First-principles data

V_O–H complex near the a-SiO2/a-InGaZnO4 interface, model 2, within non-crystalline InGaZnO4, 6.6 Å from interface no. 1; r2SCAN (remark: one site in one model; one charge is only metastable; the passivant doesn't stay bonded at the defect; the defect moves or rebonds away from this site; an unsure charge correction; its depth differs with its charge; the same calculation in HSE06 missed its lab check); E(+3/+2) − E_V, with E_V of amorphous InGaZnO4 4.10 eV; E(+3/+1) − E_V, with E_V of amorphous InGaZnO4 2.53 eV